Computed values

When Ti diffusing by the vacancy mechanism in cubic Ir (space group Fm-3m, #225) (substitutional on the Ir site, paired with V_Ir) is calculated with r2SCAN, the q_Bader(Ti) at the transition state is 1.63 e, the local magnetic moment on Ti in the transition state is 0.0 μ_B, the relaxation volume at the saddle point is -1.1 Å3 and the d_min(Ti-Ir) at the TS is 2.64 Å.
When the V_{O}–V_{Ti} complex in tetragonal SrTiO₃ (charge -2, on the O site with 2 Ti at 1.96 Å and 4 Sr at 2.67 to 2.85 Å, atom: Ti with 5 O at 1.78 to 1.95 Å, 2.1 Å from the defect) is calculated with r2SCAN, the ground-state q_Bader(Ti) is 2.18 e and the Ti Bader charge variation ΔQ with respect to the perfect lattice is -0.11 e.